First-principles data

HSE06 run on monoclinic HfO2 [P21/c, #14], F_{i}-Ba_{Hf} associate, charge 0, spin 1/2, about C1 symmetry, nucleus: O with 2 Hf at 2.08 to 2.23 Å, 1 O at 2.33 Å and 1 Ba at 2.43 Å, with the most spin (remark: a lower, rearranged state exists) finished: ¹⁷O isotropic hyperfine coupling constant = -52.1 MHz, axial component of the ¹⁷O hyperfine tensor, (A∥ − A_iso)/2 = -113 MHz, ¹⁷O quadrupolar coupling constant C_Q = -12.6 MHz, η_Q = 0.14, net unpaired spin inside the atomic Voronoi polyhedron = 0.728 electrons, s-orbital spin population in the atom's PAW sphere = 0.012 electrons